## amorphous InGaZnO4 generated with a cooling rate of 3 K/ps, In atom (bonded to 6 O; 3.72 Å from the defect) at an O vacancy holding two H (charge 0; as two H on metals; the missing O was bonded to 2 In and 1 Ga; nearest metals Ga at 1.9 Å, In at 2.0 Å, In at 2.5 Å, Zn at 3.1 Å and Ga at 3.4 Å)
HSE06 on r2SCAN geometries results
remark: such values missed their lab check, which had only other elements; a learned potential made the glass
nuclear quadrupole interaction constant C_Q(¹¹⁵In): -249 MHz